Computed values

At the DFT-HSE06 level, a Mo substitutional on Al in wurtzite aluminum nitride (P6_3mc) (charge +2, spin 1/2, about Cs symmetry, nucleus: Mo with 4 N at 1.88 to 1.95 Å, part of the defect and with the most spin) (remark: transition-metal guests' couplings missed their lab check; the orbital term is left out, and may be large) shows an isotropic ⁹⁵Mo hyperfine coupling a of 72.0 MHz and a molybdenum-95 axial hyperfine coupling b (A∥ = a + 2b) of 30.9 MHz.

According to DFT-HSE06, a Mo substitutional on Si in β-silicon carbide (3C polytype, charge +1, spin 1/2, about D2d symmetry, nucleus: Mo with 4 C at 1.98 Å, part of the defect and with the most spin) (remark: transition-metal guests' couplings missed their lab check; the orbital term is left out, and may be large) has an isotropic ⁹⁵Mo hyperfine coupling a of 55.5 MHz and a molybdenum-95 axial hyperfine coupling b (A∥ = a + 2b) of 27.6 MHz.